r2SCAN predicts that a Ga atom (bonded to 4 O; 3.84 Å from the defect) at an O vacancy (charge +2; the missing O was bonded to 1 In and 2 Ga; nearest metals Ga at 1.7 Å, Ga at 2.0 Å, In at 2.5 Å, Ga at 3.0 Å and Ga at 3.0 Å) in amorphous In-Ga-O with In:Ga = 1:2 (remark: such values missed their lab check; a learned potential made the glass; the sign means little, as η is near 1) has a ⁷¹Ga C_Q of 17.5 MHz and an electric field gradient asymmetry parameter of 0.99. PBEsol predicts that ZrN in Fm-3m (in biaxial tension in (110), equal strains in the plane, free along its normal) (remark: not checked against measurements; in r2SCAN an instability sets in before the peak) has an ideal biaxial strength (first maximum of the true stress) of 52.1 GPa and an in-plane equibiaxial strain ΔL/L0 at the stress peak of 24 %. rev-vdW-DF2 gives SiH₂CH₃ on δ-Ni₂Si(100) in the b < a < c setting, Ni-terminated, precovered with PF₃ (2.9 nm⁻²) (lateral cell area: 1.05 nm²) (remark: this method missed its lab check on clean surfaces; the layer rearranges into a higher form than its reference, and a lower one may exist) an E_f [CH₄(g)/SiH₄(g)/H₂(g) reference] of -1.52 eV and a shift in adsorption energy vs. the clean surface (positive if weaker) of 0.22 eV. r2SCAN+rVV10//rev-vdW-DF2 predicts that adsorbed CH₃ on Me-amd-precovered (2.5 nm⁻²) Ir(111) (1.61 nm² cell, Me-amd: N,N'-dimethylacetamidinate) (remark: the same calculation in rev-vdW-DF2 missed its lab check on clean surfaces; the clean surface's cell may differ in width) has a shift in adsorption energy vs. the clean surface (positive if weaker) of 0.05 eV. r2SCAN predicts that the O_As–Hᵢ complex in zinc-blende gallium arsenide in F4̄3m (Cs geometry, charge q = +2) has a d(O–H) at the defect (64-atom host supercell, 1 k-point) of 0.972 Å and a total spin magnetic moment of 0 μ_B. r2SCAN on r2SCAN+rVV10 geometries predicts that the reaction Si-O + CH3OH → Si-OCH3 + H-O of one molecule with one Si-O bond in amorphous HfSiO4 (at one 1.66 Å bond picked as typical, with the attacked Si bonded to 4 O, and the leaving O to 1 Si and 2 Hf at angles of 100° and 101° to the bond) (remark: the same calculation in r2SCAN+rVV10 missed its lab check on reaction energies; a learned potential made the glass; other bonds change too; the search is unsure in glasses with a metal) has an energy of the product minus that of the free molecule plus the empty glass of 1.24 eV. r2SCAN gives an additional N atom in a-Ta₅₀Si₂₀N₃₀ (cell average, transition state limiting the easiest long-range path) (remark: a learned potential made the glass) a distance from N to the nearest host atom of 1.72 Å and a N coordination number of 3.3. transition-state theory on HSE06//r2SCAN+rVV10 with r2SCAN+rVV10's prefactor gives Re_1 on clean AlN(101̄0) (remark: the same calculation in r2SCAN+rVV10 missed its lab check on barriers; assumes that the spin changes freely along the path; functionals disagree on its spin) a single-path hopping rate in the most favourable direction at 25 °C of 4.5e+08 s⁻¹, a single-path hopping rate in the most favourable direction at 100 °C of 2.4e+09 s⁻¹, a single-path hopping rate in the most favourable direction at 250 °C of 1.7e+10 s⁻¹ and a single-path hopping rate in the most favourable direction at 400 °C of 4.9e+10 s⁻¹.